Q: What does DFT-r2SCAN give for InPt$_{2}$Sr$_{2}$ (space group Immm, no. 71)?
A: The calculated density is 8.96 g/cc, the decomposition energy ΔE$_{d}$ (compound minus competing phases) is 42 meV atom⁻¹, the E$_{coh}$ per atom is 4.35 eV atom⁻¹ and the DOS at the Fermi level is 0.51 per eV per atom.

Task: estimate the r²SCAN+rVV10 result for Bi$_{2}$SrBaCs$_{2}$ (space group Pmn2$_{1}$, no. 31).
Answer: calculated density 5.30 g/cc, decomposition energy ΔE$_{d}$ (compound minus competing phases) 7 meV atom⁻¹ and E$_{coh}$ per atom 2.72 eV atom⁻¹

In experiments on ReO2 (Pbcn), the density is 11.4 g/cm³ (orthorhombic, 298 K).
Q: What does DFT-r2SCAN give for ReO2 (space group Pbcn)?
A: The calculated density is 11.61 g/cc and the E$_{coh}$ per atom is 6.05 eV atom⁻¹.

As measured, Bi2PbS4 (galenabismuthite, Pnma) has a density of 7.04 g/cm³ (298 K, specific gravity).
Q: What does r²SCAN+rVV10 give for Bi$_{2}$PbS$_{4}$ (space group C2/m, no. 12)?
A: The calculated density is 6.80 g/cc, the decomposition energy ΔE$_{d}$ (compound minus competing phases) is 23 meV atom⁻¹ and the E$_{coh}$ per atom is 3.42 eV atom⁻¹.

Task: estimate the r²SCAN+rVV10 result for Cs2NaIrF6 (space group Fm-3m).
Answer: calculated density 6.06 g/cc, decomposition energy ΔE$_{d}$ (compound minus competing phases) -21 meV atom⁻¹ and E$_{coh}$ per atom 4.15 eV atom⁻¹

Q: What does DFT-r2SCAN give for Cr7Se9Cl3 (space group Cm)?
A: The calculated density is 4.78 g/cc, the decomposition energy ΔE$_{d}$ (compound minus competing phases) is 34 meV atom⁻¹ and the E$_{coh}$ per atom is 3.64 eV atom⁻¹.

Q: What does r²SCAN+U give for Co$_{2}$Ag$_{3}$F$_{7}$ (space group Imm2, no. 44)?
A: The calculated density is 6.05 g/cc and the decomposition energy ΔE$_{d}$ (compound minus competing phases) is 45 meV atom⁻¹.

Q: What does DFT-PBE give for HfSbNS (space group P$\bar{1}$, no. 2)?
A: The calculated density is 6.04 g/cc, the decomposition energy ΔE$_{d}$ (compound minus competing phases) is 124 meV atom⁻¹ and the E$_{coh}$ per atom is 5.36 eV atom⁻¹.

Task: estimate the DFT-r2SCAN result for AlMgY (space group Imma, no. 74).
Answer: calculated density 3.42 g/cc, decomposition energy ΔE$_{d}$ (compound minus competing phases) 45 meV atom⁻¹, E$_{coh}$ per atom 3.46 eV atom⁻¹ and DOS at the Fermi level 0.63 per eV per atom

Q: What does DFT-PBE give for BiAgSCl$_{2}$ (space group Cmcm, no. 63)?
A: The calculated density is 5.54 g/cc, the decomposition energy ΔE$_{d}$ (compound minus competing phases) is 6 meV atom⁻¹ and the E$_{coh}$ per atom is 2.83 eV atom⁻¹.

Task: estimate the PBE+U result for CaCoF4 (space group P2/c).
Answer: calculated density 3.69 g/cc

Measurements on Re3Ta (I-43m) find a density of 19.3 g/cm³ (approximate).
Q: What does DFT-r2SCAN give for Re$_{3}$Ta (space group P6$_{3}$/mmc, no. 194) (ISPIN = 1)?
A: The calculated density is 19.74 g/cc, the E$_{coh}$ per atom is 7.52 eV atom⁻¹ and the DOS at the Fermi level is 1.145 per eV per atom.

Q: What does DFT-r2SCAN give for EuPaCo2H6 (space group P4/mmm)?
A: The calculated density is 9.06 g/cc, the E$_{coh}$ per atom is 3.52 eV atom⁻¹ and the DOS at the Fermi level is 0.54 per eV per atom.

Task: estimate the DFT-PBE result for Ta$_{5}$Si$_{3}$N (space group P6$_{3}$/mcm, no. 193).
Answer: calculated density 12.73 g/cc, decomposition energy ΔE$_{d}$ (compound minus competing phases) 32 meV atom⁻¹, E$_{coh}$ per atom 7.31 eV atom⁻¹ and DOS at the Fermi level 0.36 per eV per atom

Task: estimate the r²SCAN+rVV10 result for MoCoLiCl$_{6}$ (space group P312, no. 149).
Answer: calculated density 3.26 g/cc, decomposition energy ΔE$_{d}$ (compound minus competing phases) 45 meV atom⁻¹ and E$_{coh}$ per atom 3.62 eV atom⁻¹

Q: What does DFT-r2SCAN give for gadolinium oxyselenide (space group P$\bar{3}$m1, no. 164)?
A: The calculated density is 7.83 g/cc, the decomposition energy ΔE$_{d}$ (compound minus competing phases) is -105 meV atom⁻¹ and the E$_{coh}$ per atom is 6.59 eV atom⁻¹.